DFT results

PBEsol+D3(BJ) predicts that an I substitutional on Se (site 1 of 3) in In3GaTeSe3 (P3m1, trigonal) (sublattice concentration 1/12) (remark: doubtful: it includes the strain energy of another functional's geometry) has a ΔE_sub of 0.3 eV.
r2SCAN predicts that wurtzite AlN (P63mc) has a modulus of rigidity (Hill average) of 132.8 GPa, an isotropic Young's modulus in the Voigt–Reuss–Hill (VRH) scheme of 329.1 GPa, an elastic stiffness coefficient c11 of 408.6 GPa, an elastic stiffness coefficient c12 of 138.3 GPa, an elastic stiffness coefficient c13 of 105.0 GPa and an elastic stiffness coefficient c33 of 384.7 GPa. In the lab, it shows a shear modulus of 137 GPa (ceramic, 298 K, hot-pressed), a Young's modulus of 345 GPa (298 K), a C11 of 402.5 GPa (wurtzite), a C12 of 149 GPa (wurtzite, 298 K), a C13 of 101 GPa (wurtzite) and a C33 of 384.3 GPa (wurtzite).
PBE predicts that the (100) facet of barium iron cobalt arsenide BaFeCoAs2 (I-4m2, tetragonal) (film thickness 7.8 Å) (remark: doubtful) has a surface energy per unit area of 1.1 J m-2.
MACE-MPA-0 (machine-learned potential) gives Al4C2SO (Pm, monoclinic) an atomic volume of 15 Å³ per atom.